crystal	space group	case	theory	remark	result
(010) orthorhombic cadmium stannate surface	-	film thickness 14.9 Å	HSE06@PBE	-	computed minimum direct band gap 1.888 eV
monoclinic TiGeSi	No. 15	-	DFT-LDA	doubtful: it includes the strain energy of another functional's geometry	E_f -0.58 eV per atom
(100) tetragonal Zr2Co2In surface	No. 127	film thickness 10.6 Å	DFT (PBEsol)	-	vacuum work function 3.63 eV
(11-20) rhombohedral TaCu surface	No. 166	film thickness 7.0 Å	DFT (PBE)	-	surface energy γ 1.92 J m-2